First-principles data

compound  functional  distance to the closest Ir atom at the transition state for the easiest surface hop [angstrom]  saddle-point height over the outermost atom of the clean surface, lowest-energy hopping path [angstrom]  net Bader charge at the saddle point of the lowest-energy hopping path [e]  size of the adatom's Hirshfeld spin moment at the activated state of the easiest hop [Bohr magnetons]
Co adatom on Ir(110)  PBEsol  2.33  1.15  0.39  2.02